optB88-vdW//rev-vdW-DF2 run on splitting of BHOC(CH3)(CHC(CH3)(O))* on Mo(111) into co-product adsorbates acetylacetonate (acac*) and BH*, acac: acetylacetonate (remark: not checked against measurements) finished: ΔE_r (each adsorbed species calculated separately) = -0.26 eV
rev-vdW-DF2 run on surface reaction RuO3(OH)(ads) + H(ads) → RuO3(ads) + H2O(ads) on Ru(10-11) (remark: this method puts whole depositions too far uphill; a bond is so stretched that an adsorbate may be little more than its pieces) finished: ΔE_r (each adsorbed species calculated separately) = 0.67 eV